LAK on r²SCAN geometries run on amorphous In-Zn-O with In:Zn = 5:1, O atom (bonded to 3 In; to 3 In and 1 Zn without the defect; 3.71 Å from the defect) at an O vacancy holding one H (charge +1; as H on metal; the missing O was bonded to 1 In and 2 Zn; nearest metals Zn at 1.8 Å, Zn at 1.9 Å, In at 2.0 Å, In at 3.2 Å and In at 3.7 Å) (remark: such values missed their lab check; a learned potential made the glass) finished: ¹⁷O quadrupolar coupling constant C_Q = 5.01 MHz
r2SCAN run on cadmium monosulfide (space group P63mc), WZ, (10-10)[-12-10] shear loading, other σij = 0 finished: shear-induced dilatation at 21% shear strain = -2.9 %, shear-induced dilatation at 24.5% shear strain = -4.0 %, shear-induced dilatation at 26.3% shear strain = -4.6 %, shear-induced dilatation at 28% shear strain = -5.2 %, shear-induced dilatation at 29.8% shear strain = -5.9 %, shear-induced dilatation at 31.5% shear strain = -6.6 %
r2SCAN run on zirconium disilicide (space group Cmcm), Ar interstitial migration, at the rate-limiting saddle point for three-dimensional migration, Ar adjacent to 3 Zr and 7 Si, host Si shifted off the lattice sites, while at equilibrium Ar replaces one Si and pushes it out finished: Ar Bader charge = -0.30 e, V_Bader(Ar) = 14.7 Å3
ωB97X-D3(BJ) run on exchange reaction MoH(O)2Br(g) + AlH3(g) → MoH2(O)2(g) + AlH2Br(g) finished: entropy of the singlet transition state for step 1 of 2 relative to the separated reactants at 298 K and 1 bar = -158.8 J/(mol K), ZPE correction to the TS enthalpy relative to the isolated reactants (singlet surface, step 1 of 2) = 10.7 kJ mol⁻¹
HSE06 run on anatase TiO2 (space group I41/amd), Bi on Ti's site, charge 0, spin 1/2, about D2d symmetry, nucleus: Ti with 6 O at 1.88 to 1.99 Å, 6.19 Å from the atom with the most spin, mean of 4 alike (remark: this charge is never the stable one) finished: integrated d spin density inside the atomic PAW sphere = 0.001 electrons
LC-ωPBE-D3(BJ)/SMD//B3LYP-D4 run on breaking of the Ge-O bond in a cluster model of SiGe oxide, Ge(OH)3-OSiH3, on reaction with H3PO4 in the aqueous phase, no added explicit water, 1 mol L⁻¹ etchant, associative reaction path (remark: this method missed its lab check; the change with temperature is unreliable) finished: per-bond log10 TST rate (rate in s⁻¹) for 1 M etchant at T = 80 °C = 4.5, per-bond log10 TST rate (rate in s⁻¹) for 1 M etchant at T = 160 °C = 4.2
r²SCAN molecular dynamics run on initially bare W(110), after adding 7.1 Cl per nm², one impact of a neutral 25 eV Ar atom, incident along the normal, on a line that passes 1.48 Å from Cl 1.9 Å above the top and 0.57 Å from W at the top, slab at 0 K, depths below the host's highest atom, negative above it (remark: one trajectory, not a mean) finished: distance of the incident particle from the nearest target atom 1.2 fs into the simulation = 3.68 Å, distance of the incident particle from the nearest target atom 7.1 fs into the simulation = 3.09 Å, distance of the incident particle from the nearest target atom 13 fs into the simulation = 2.55 Å, distance of the incident particle from the nearest target atom 19.2 fs into the simulation = 2.10 Å, distance of the incident particle from the nearest target atom 26 fs into the simulation = 1.93 Å, distance of the incident particle from the nearest target atom 34.1 fs into the simulation = 2.19 Å
RPBE run on BAs (space group F-43m), in tension along [210], other stresses relaxed (remark: the same calculation in r2SCAN missed its lab check) finished: ideal tensile strength (ITS, first local maximum in true stress) = 31.7 GPa
HSE06 run on 4H-carborundum, Ga substitutional on Si neighboring interstitial F (Ga_Si–F_i), 4H polytype, charge -1, spin 1/2, on the hexagonal site of Si, about C1 symmetry, nucleus: F with 2 Si at 1.79 to 1.97 Å and 1 Ga at 1.95 Å, part of the defect, 2.25 Å from the atom with the most spin (remark: this charge is never the stable one) finished: integrated spin magnetization in the atom's Voronoi volume = 0.057 electrons, net s-electron spin within the atom's projector augmented-wave sphere = 0.002 electrons, atomic p spin population ρp (PAW sphere) = 0.047 electrons
r2SCAN run on IrAl (space group Pm-3m), V migration by the vacancy mechanism, on Ir's site, paired with a vacancy of Ir (remark: this method missed its lab check; the ideal crystal is unstable in this method; an upper bound) finished: extrinsic diffusion activation energy (fixed vacancy concentration) = 5.15 eV
r²SCAN ΔSCF run on baddeleyite-type hafnium(IV) oxide, Sr substitutional on Hf neighboring interstitial Cu (Sr_Hf–Cu_i), charge -1, atom: Cu with 5 O at 1.95 to 2.53 Å and 3 Hf at 2.49 to 2.78 Å, part of the defect (remark: such values missed their lab check, which had only other elements) finished: ΔEB(Cu 2p) relative to Cu_Hf (q = -3) = 2.58 eV, Cu 2p BE shift due to initial-state effects, relative to the Cu-on-Hf defect at q = -3 = 2.85 eV, final-state screening term in ΔEB(Cu 2p) relative to Cu_Hf(q = -3) = -0.27 eV
ωB97M-V//ωB97X-D3(BJ) run on gas-phase dissociative ionization e⁻ + Zr(OMe)4(OMe2) → Zr(OMe)3(OMe2) + OCH3⁺ (rearranged) + 2 e⁻ (remark: not checked against measurements) finished: thermodynamic threshold (T = 0 K) = 12.00 eV
ωB97M-V/SMD//B3LYP-D4 run on the first transition state in the aqueous cleavage of the Si-C bond of Si(OH)2-CH2 in the ring Si(OH)2CH2(SiH2CH2) (a cluster model of SiC or SiCO) by OH⁻, 3 further explicit waters, etchant at 1 mol/L, associative path; at this point: Si-O forms finished: Wiberg bond index (WBI) for the Si-C bond to the departing group = 0.75, IAO-derived charge of the silicon center = 1.66 e, IAO charge q(C) of the leaving atom = -1.11 e, Wiberg bond index (WBI) for the incipient Si–O bond = 0.23
HSE06-D3(BJ)//r²SCAN+rVV10 with a ωB97M-V cluster correction run on H/Ge(111) at a coverage of one H on every top-layer Ge atom, etch step (*Ge)GeF3 + HF(g) + H2O(g) → *GeH + GeF4(g) + H2O(g) (HF breaking the last Ge-Ge back bond, with H2O as the proton's relay; once the site has reacted with 2 HF), simulation cell of 1.25 nm² (remark: not checked against measurements; may include the relief of strain in an etched pit; other bonds change too) finished: reaction energy from separated reactants to adsorbed products = 0.38 eV
r²SCAN on r²SCAN+rVV10 geometries run on Al in place of Hf paired with a vacancy of O at the head-to-tail 90° domain wall on (011) in polar orthorhombic (Pca21) HfO2, a twin that exchanges b and c, by the operation (a,c,b), charge +1, defect at (0.5, 0, 0.5) and (0.25, -0.25, 0.75) of the non-polar parent's cell, 3-fold O site, one defect per 74 Å² of wall (remark: not checked against measurements; the periodic cell distorts the wall's potential step; the wall slides freely from some places; uncorrected for its images' field, which can attract the wall) finished: defect–domain-wall binding energy (positive = attractive) = 0.436 eV
r²SCAN with semicore states run on amorphous In-Ga-O with In:Ga = 3:1, O atom (bonded to 2 In and 1 Ga at 1.90 to 2.18 Å) (the higher in coupling of 2 such), pristine structure from quench run 8 (remark: such values missed their lab check; a learned potential made the glass) finished: ¹⁷O quadrupolar coupling constant C_Q = 4.80 MHz
r²SCAN+rVV10//rev-vdW-DF2 run on NbF5 on Si-terminated NbSi2(10-12) with 5.2 I atoms per nm² preadsorbed, in-plane cell area 1.53 nm² (remark: the same calculation in rev-vdW-DF2 missed its lab check on clean surfaces) finished: ΔE_ads (negative for stable adsorption) = -0.69 eV
r²SCAN+rVV10 run on hexagonal La2O3 with a bare (0001) surface, C atom (bonded to 3 H and Si; one of 3 alike) of intact adsorbed SiMe3Cl, surface coverage 0.83 nm⁻² (remark: at best metastable, as a reacted form is lower) finished: minimum C–H bond length = 1.09 Å, longest C–H bond length = 1.10 Å, carbon–silicon bond length = 1.87 Å, height h above the top non-H atom of the adsorbate-free slab = 2.7 Å
HSE06 ΔSCF on r²SCAN geometries run on zinc-blende gallium monoarsenide (space group F-43m), antisite Ga on the As sublattice neighboring a S substitutional on As (Ga_As–S_As), charge -1, atom: As with 4 Ga at 2.43 to 2.48 Å, 4.0 Å from the defect (remark: such values missed their lab check; one k-point can split like atoms by about 0.3 eV) finished: As 3d core-level shift relative to the perfect crystal = -0.39 eV
r2SCAN run on 4H-SiC (space group P6₃mc) with 1.56% of the C atoms replaced by Cd (7.6×10²⁰ cm⁻³), periodic array of neutral dopants, site beside 4 Si (hexagonal), at the undoped r2SCAN lattice, a competing form, moved to the site beside 4 Si (quasi-cubic), site symmetry 3m (remark: not checked against measurements) finished: total energy relative to the favored structure with 3m site symmetry = 0.32 eV, mean NN distance dNN of Cd = 2.268 Å, minimum nearest-neighbor bond length d_min of Cd = 2.260 Å, largest distance from Cd to a nearest neighbor = 2.271 Å, Cd off-center displacement = 0.03 Å
HSE06 on r²SCAN+rVV10 geometries run on sphalerite-structure GaN:(Li,Zr) with 12.5 at.% Li and 25 at.% Zr relative to all cations, stress-free, Ga30Zr12Li6N48 SQS supercell, one configuration (remark: this method missed its lab check) finished: calculated band gap Eg (counting any defect levels) = 1.93 eV
binary-encounter-Bethe (BEB) theory on G0W0 levels//ωB97X-D3(BJ) run on gaseous TiF4(NMe3), name: tetrafluoro(trimethylamine)titanium (remark: not checked against measurements) finished: Maxwellian-averaged ionization rate coefficient at an electron temperature of 2 eV = 1.2e-16 m³/s, Maxwellian-averaged ionization rate coefficient at an electron temperature of 3 eV = 1.5e-15 m³/s, Maxwellian-averaged ionization rate coefficient at an electron temperature of 5 eV = 1.4e-14 m³/s, Maxwellian-averaged ionization rate coefficient at an electron temperature of 10 eV = 9.4e-14 m³/s
r2SCAN run on extra O atom at an interstitial site near the amorphous Hf0.5Zr0.5O2/amorphous SiO2 interface, 5.8 Å from interface 2 in a-Hf0.5Zr0.5O2, bonded to 2 O for q = +2 and to 1 Hf + 2 Zr for q = -2 (remark: one site in one model; the defect moves or rebonds away from this site; not converged with the cell's size; its depth differs with its charge; the same calculation in HSE06 missed its lab check) finished: trap energy ET − EV for the 0/-2 transition, with respect to the a-Hf0.5Zr0.5O2 valence band = 1.03 eV
r²SCAN+rVV10 run on a-SiO2 with 4.1 F atoms/nm², etch step (*O)SiF3 + ClF3(g) → *OClF2 + SiF4(g) (ClF3 breaking the last Si-O back bond; once the site has reacted with 2 HF), initial coordination shell of the reacting Si: 3 F at 1.56, 1.57 and 1.57 Å plus 1 O at 1.60 Å, scissile bond 1.60 Å, supercell area 1.45 nm² (remark: one edge is a state of the slab's back; one patch of a glass that a learned potential made; one site of one small amorphous model; the surface is metastable, as it has a lower form) finished: calculated band gap of the thin slab before the reaction step, including surface states = 6.56 eV, calculated thin-slab energy gap at the reaction saddle point, taking surface states into account = 3.28 eV, calculated electronic band gap of the thin slab model at the end of the step, including surface states, with any evolved gas removed = 3.01 eV
r²SCAN with HSE06 band edges run on ζ-diniobium pentoxide, interstitial Ni (Ni_i), each chemical potential set to the energy per atom of the pure element (remark: a lower state may be missing; not checked against measurements) finished: midgap formation energy = -1.77 eV, stable charge state q at midgap EF = 2 e
PBEsol run on (Ca, Si) co-doped layered hexagonal GaN with 8.33% Ca and 8.33% Si on the cation sites, layers held flat, on a wurtzite-phase (0001) template at 0% epitaxial strain, single quasirandom Ga40Ca4Si4N48 supercell (remark: not checked against measurements) finished: film energy relative to the wurtzite-type film = 515.4 meV per formula unit
ωB97M-V//ωB97X-D3(BJ) run on gaseous Te(NHMe)(NEtMe), name: (ethylmethylamido)(methylamido)tellurium finished: Te 5p character of the orbital vacated on vertical ionization = 88 %, N 2p character of the orbital vacated on vertical ionization = 7 %, r.m.s. radius of the orbital that loses an electron on vertical ionisation = 1.8 Å
PBEsol on r²SCAN geometries run on amorphous Cu50Zr50 with one added Nb atom, initially placed in the largest voids and relaxed, averaged over sites (remark: not checked against measurements; a learned potential made the glass) finished: solution energy referenced to bulk Nb = 1.01 eV
ωB97M-V//r²SCAN+rVV10 run on F-terminated wurtzite ZnO(10-10) with 11.9 F/nm², ligand transfer F* + ZrCl4 → Cl* + ZrFCl3, which hands Cl to a top Zn atom (originally bonded to 4 F and 1 O), surface area of 1.34 nm² per cell (remark: r2SCAN+rVV10 missed its lab check on barriers; a higher saddle may lie on the way; the surface is metastable, as it has a lower form) finished: energy of the TS referenced to the separated reactants = -1.97 eV, reverse barrier height referenced to the adsorbed products = 0.58 eV
ωB97M-V//ωB97X-D3(BJ) run on the gas-phase dissociative electron attachment e⁻ + Se(NH2)(OtBu) → Se(NH2)⁻ + OtBu (remark: not checked against measurements) finished: thermodynamic threshold (T = 0 K) = 0.94 eV
HSE06 on r²SCAN geometries run on amorphous In2O3, O atom (bonded to 3 In; 3.12 Å from the defect) at interstitial H (charge +1; as a hydroxyl; nearest metals In at 2.5 Å, In at 2.6 Å, In at 2.6 Å, In at 3.0 Å and In at 3.4 Å) (remark: such values missed their lab check; a learned potential made the glass) finished: ¹⁷O quadrupolar coupling constant C_Q = -5.58 MHz
r²SCAN+rVV10 on r²SCAN geometries run on substrate-free single-layer h-BN, one impact of a neutral 5 eV H atom, incident along the normal, on a line that passes 0.71 Å from B at the top and 0.73 Å from N at the top, slab at 0 K, at the moment of the greatest force on the projectile (remark: not checked against measurements; one trajectory, not a mean) finished: potential energy with respect to the substrate at rest and the projectile at infinite separation = 4.51 eV